Simulation summary

Calculations on Ir in solid solution in cubic NiSi2 (Fm-3m, No. 225) (rich limits from the elemental reference phases or the onset of spontaneous vacancy formation, neglecting secondary compound phases) with r2SCAN meta-GGA (remark: this method missed its lab check; may not be converged with the cell's size; this route is in doubt) yield an equilibrium activation energy for diffusion by the Si vacancy mechanism, relative to its most stable site (Ni-rich limit) of 2.03 eV and an equilibrium activation energy for diffusion by the Si vacancy mechanism, relative to its most stable site (Si-rich limit) of 2.70 eV. Calculations on Li in solid solution in orthorhombic RhSi (Pnma, No. 62) (rich limits from the elemental reference phases or the onset of spontaneous vacancy formation, neglecting secondary compound phases) with RPBE on r²SCAN geometries (remark: the same calculation in r2SCAN missed its lab check) yield an equilibrium activation energy for diffusion by the Si vacancy mechanism, relative to its most stable site (Rh-rich limit) of 1.72 eV and an equilibrium activation energy for diffusion by the Si vacancy mechanism, relative to its most stable site (Si-rich limit) of 4.84 eV. With RPBE on r²SCAN geometries, we obtain for Mn in solid solution in cubic RuSi (Pm-3m, No. 221) (rich limits from the elemental reference phases or the onset of spontaneous vacancy formation, neglecting secondary compound phases) (remark: the same calculation in r2SCAN missed its lab check; may not be converged with the cell's size; this route is in doubt) an equilibrium activation energy for diffusion by the Si vacancy mechanism, relative to its most stable site (Ru-rich limit) of 3.15 eV and an equilibrium activation energy for diffusion by the Si vacancy mechanism, relative to its most stable site (Si-rich limit) of 4.56 eV.